When a Mn atom occupying a Zn lattice site (Mn(Zn)) in MgCd2ZnS4 (P3m1) (1 in every 4 substituted) is calculated with r2SCAN, the total magnetic moment per cell is 5 μB and the maximum local spin moment is 4.247 μB. We ran PET-OMat-S (machine-learned potential) on the YVAs4(100) surface (Pmn2_1) (3.5 Å thick layer) and found that its surface formation energy is 0.6 J m-2. When Cu3AgO2 (R-3m) is calculated with PBEsol, the mean atomic volume is 14 Å³ per atom. When the CoCuSn2(10-10) surface (P-3m1) (6.9 Å thick layer) is calculated with r2SCAN (remark: doubtful: it includes the strain energy of another functional's geometry), the surface formation energy is 1.2 J m-2. When the AgCuIn4(100) surface (I422) (6.8 Å thick layer) is calculated with PET-OMAD-S (machine-learned potential), the surface formation energy is 0.6 J m-2. We ran HSE06+D3(BJ)-ATM on the PdSeS(010) surface (Pca2_1) (17.1 Å thick layer) and found that its valence band maximum below the vacuum level is 4.7 eV. When HfZr3NbN5 (Imm2) is calculated with revTPSS, the density of electronic states g(E) within roughly 0.4 eV on either side of the Fermi level is 0.363 states/eV per atom. When the (110) surface of MgAg2Cd (Fm-3m) (7.0 Å film) is calculated with MACE-MPA-0 (machine-learned potential), the surface formation energy is 0.7 J m-2. When a Si atom occupying an Al lattice site (Si(Al)) in LaYAl2O6 (R32) (1 in every 8 substituted) is calculated with HSE06+D3(BJ)-ATM, the computed widest band gap in the vicinity of the Fermi level is 5.917 eV and the computed occupied-unoccupied gap is 0.000 eV. When the Ga2NAs(11-20) surface (P3m1) (7.3 Å thick layer) is calculated with PBE, the valence band maximum below the vacuum level is 5.0 eV. When a neutral Ti monovacancy (V(Ti)) in Hf2TiCN2 (P3m1) (simulation box of 24 atoms) is calculated with r2SCAN, the density of electronic states g(E) within roughly 0.4 eV on either side of the Fermi level is 0.154 states/eV per atom. We ran PBEsol on Ga2AlPAs2 (I-4m2) (remark: doubtful) and found that its static dielectric constant κ is 13. We ran PBEsol on a neutral F interstitial in HfZnO3 (R32) (40-atom cell) (remark: doubtful: the moment doesn't fit the electron count, so bands are partly filled on this k-mesh) and found that its total magnetic moment per cell is 0.832 μB and its maximum local spin moment is 0.123 μB. We ran MACE-MPA-0 (machine-learned potential) on Zr3WCoRuSi3 (Pm) and found that its G_VRH is 88.33 GPa, its Young's modulus (Voigt–Reuss–Hill average) is 228.9 GPa, its maximum zone-centre phonon frequency ω_max of the modelled cell is 370.0 1/cm and its ΔH_mix relative to Zr3WRu2Si3 (Amm2) and Zr3WCo2Si3 (Amm2) is -0.858 meV/atom. When the rock salt scandium(III) nitride(110) surface (12.7 Å thick layer) is calculated with PBEsol, the valence band maximum below the vacuum level is 3.3 eV. When the (11-20) surface of AlBN2 (P3m1) (5.7 Å film) is calculated with LDA, the valence band maximum below the vacuum level is 5.3 eV.